DFT results

* clean Co(0001), reaction WF5* → WF4* + F* (further dissociation; following WF6 → WF5* + F*; the grafted W is bonded to five Co of the surface), 0.84 nm² surface cell: r2SCAN+rVV10 (remark: not checked against measurements) reaction energy -0.28 eV, reaction energy (to the product, at the best site found) -0.64 eV
* bare rutile GeO2(110) slab, etch step *OH + *OH → *O + H2O(g) (H2O forming from OH and a neighbouring OH; once the site has reacted with 2 HCl), 1.07 nm² surface cell: RPBE//r2SCAN+rVV10 (remark: not checked against measurements; sensitive to the slab's thickness; the initial surface may have a lower form) reaction energy (to the separated products) 1.96 eV, reaction energy (to the adsorbed products, before desorption) 1.14 eV
* clean (001) facet of m-WO3, etch step ClF3(g) → ClF (on 1 O) + 2 F (each on 1 W) (ClF3 breaking its Cl-F bond), 1.08 nm² surface cell: RPBE//r2SCAN+rVV10 (remark: not checked against measurements) reaction energy (from the separated reactants to the product) -0.11 eV
* reaction RuHCl3* + H* → RuCl3* + H2* on the Al/Ru-terminated RuAl(110) surface: r2SCAN+rVV10//rev-vdW-DF2 (remark: this method puts whole depositions too far uphill; the slab's lower magnetic state isn't used) reaction energy (each species adsorbed separately) 0.69 eV
* (2×1) oxygen-covered W(110) surface at half-monolayer coverage in threefold sites, reaction WF6 → WF5* + F* (dissociative adsorption), 1.13 nm² surface cell: RPBE//r2SCAN+rVV10 (remark: not checked against measurements; a structure isn't fully relaxed) reaction energy (from the separated reactants to the product) 0.50 eV
* Al(dmap)I2* → AlI2* + dmap* on the Al-terminated Ni2Al3(10-11) surface, dmap: 1-dimethylamino-2-propoxide: rev-vdW-DF2 (remark: this method puts whole depositions too far uphill) reaction energy (each species adsorbed separately) -0.32 eV
* surface decomposition of AlF2I* to AlF2* + I* on the Al termination of NiAl(100): optB88-vdW//rev-vdW-DF2 (remark: this method puts whole depositions too far uphill) reaction energy (each species adsorbed separately) -0.07 eV
* amorphous LaAlO3 network, reaction Al-O + H2O → Al-OH + H-O of one molecule with one Al-O bond, minimum encountered when sampling such bonds: r2SCAN+rVV10 (remark: this method missed its lab check on reaction energies; a learned potential made the glass; the search is unsure in glasses with a metal; the attacked bond doesn't fully break; the energy may include a settling of the glass) reaction energy (from the free gas and the empty glass, negative if favourable) -1.64 eV
* ring-opening step cyclo[C(O)CHCHCHCHCH]* -> CHCHCHCHCHCO* on the Rh(100) surface: rev-vdW-DF2 (remark: not checked against measurements) reaction energy (each species adsorbed separately) 0.28 eV
* the reaction NH3* → NH2* + H* on Mo(110) precovered with 1.1 PhMe per nm², 1.75 nm² cell: optB88-vdW//rev-vdW-DF2 (remark: not checked against measurements) reaction energy (each species adsorbed separately) -0.93 eV
* reaction Ni(cyclo[C(CHCH3)CHCHCHCH])* → Ni* + cyclo[C(CHCH3)CHCHCHCH]* on Ni-terminated δ-Ni2Si(100) (axes b < a < c) precovered with 15.3 Si per nm², surface cell area 1.05 nm²: r2SCAN+rVV10//rev-vdW-DF2 (remark: this method puts whole depositions too far uphill) reaction energy (each species adsorbed separately) 0.10 eV
* surface decomposition of MoO(OH)Br2* to MoO2Br2* + H* on the Si termination of Mo5Si3(110): RPBE//rev-vdW-DF2 (remark: this method puts whole depositions too far uphill) reaction energy (each species adsorbed separately) 0.35 eV
* the reaction AlH2(hfac)* → AlH2* + hfac* on Al/Cu-terminated θ-CuAl2(101), hfac: hexafluoroacetylacetonate: RPBE//rev-vdW-DF2 (remark: this method puts whole depositions too far uphill; the surface itself rearranges) reaction energy (each species adsorbed separately) 0.95 eV
* reaction Hf(NH3)Cp2Cl2* → Hf(HCl)(NH2)Cp2Cl* on Hf/N-terminated HfN(100): r2SCAN+rVV10//rev-vdW-DF2 (remark: this method puts whole depositions too far uphill; an adsorbate's ring lies on the surface, and has nearly left its metal) reaction energy (each species adsorbed separately) -0.28 eV
* amorphous Si3N4 with 4.3 F and 4.3 NH per nm², etch step (*N)SiF3 + Cl(g) → *N• + SiClF3(g) (Cl• breaking the last Si-N back bond, from the Si side; once the site has reacted with 2 HF), at a site where one Si atom starts bonded to F at 1.57, F at 1.58, F at 1.58, N at 1.67 Å, 1.16 nm² cell: rev-vdW-DF2//r2SCAN+rVV10 (remark: not checked against measurements; its edge-sharing tetrahedra may be unusually reactive; one patch of a glass that a learned potential made; one site of one small amorphous model; the product is barely a minimum; the surface is metastable, as it has a lower form; without the halogen atom's spin-orbit coupling) reaction energy (from the separated reactants to the adsorbed products, before desorption) -0.15 eV
* (101)-oriented alpha-cristobalite SiO2 with a silanol number of 4.9 OH/nm2 (all single silanols), reaction O-H* + O-Zr(NMe2)3* → (O)2Zr(NMe2)2* + HNMe2 (later ligand exchange; following O-H* + Zr(NMe2)4 → O-Zr(NMe2)3* + HNMe2; the grafted Zr is bonded to one O and one OH of the surface), 1.63 nm² supercell: r2SCAN+rVV10 (remark: not checked against measurements; the starting surface has a lower form) reaction energy (to the separated products) -0.18 eV, reaction energy (to the separated products, at the best site found) -0.28 eV, reaction energy (to the adsorbed products, before desorption) -1.14 eV, desorption energy of the gaseous product 0.96 eV
* *BH3 → *BH2 + *H on Ir(211) predosed with boron to 3.7 atoms nm⁻², surface cell area 1.09 nm²: RPBE//rev-vdW-DF2 (remark: not checked against measurements; a bond is so stretched that an adsorbate may be little more than its pieces; an adsorbed state may be short-lived) reaction energy (each species adsorbed separately) 0.15 eV
* amorphous GeSe network, reaction Ge-Ge + NH3 → Ge-NH2 + H-Ge of one molecule with one Ge-Ge bond, at one typical 2.6 Å bond, attacked Ge bonded to 3 Se and 1 Ge, leaving Ge bonded to 2 Se and 1 Ge at 94° and 103° to the bond: rev-vdW-DF2 on r2SCAN+rVV10 geometries (remark: the same calculation in r2SCAN+rVV10 missed its lab check on reaction energies; a learned potential made the glass; the attacked bond doesn't fully break) reaction energy (from the free gas and the empty glass, negative if favourable) 1.70 eV
* reaction Ti(CH3CH(CH3)O)* + H* → Ti* + CH3CH(CH3)OH* on Si/Ti-terminated Ti5Si3(0001): optB88-vdW//rev-vdW-DF2 (remark: this method puts whole depositions too far uphill; the program warned about an electronic state) reaction energy (each species adsorbed separately) 2.51 eV
* otherwise H-covered Si(001)-2×1, reaction Ga(CH3)2* + H* → GaCH3* + CH4(g) (elimination from an adsorbed fragment; the group's CH3 leaves with the other site's H) at neighbouring atoms of two dimers in one row (Ge-Ga(CH3)2 and Ge-H), 2.36 nm² cell: rev-vdW-DF2//r2SCAN+rVV10 (remark: not checked against measurements) reaction energy (to the separated products) 0.02 eV, reaction energy (to the adsorbed products, before desorption) -0.09 eV, desorption energy of the gaseous product 0.12 eV
* SiHBr3* → SiBr3* + H* on the Si/Ti-terminated C54-TiSi2(131) surface (lattice parameters a < b < c): r2SCAN+rVV10//rev-vdW-DF2 (remark: not checked against measurements) reaction energy (each species adsorbed separately) -1.38 eV
* reaction Al(N(CH3)2)3* → Al(N(CH3)2)2* + N(CH3)2* on Al-terminated D023-ZrAl3(110): rev-vdW-DF2 (remark: this method puts whole depositions too far uphill) reaction energy (each species adsorbed separately) -0.73 eV
* ZrF4 in amorphous form, ligand transfer F* + Hhfac → hfac* + HF, which hands hfac to a top Zr atom (originally bonded to 6 F), 1.39 nm² surface cell: r2SCAN+rVV10 (remark: not checked against measurements; one site of one small amorphous model; other bonds change too) reaction energy (from the separated reactants to the separated products) -0.01 eV, desorption energy of the gaseous product 0.72 eV
* reaction Al(CH3CH(CH2)CH3)2* + Ti(N(CH3)2)2Cl2* → Al(CH3CH(CH2)CH3)2Cl* + Ti(N(CH3)2)2Cl* on Al-terminated Al3Ti(110): RPBE//rev-vdW-DF2 (remark: this method puts whole depositions too far uphill) reaction energy (each species adsorbed separately) 0.03 eV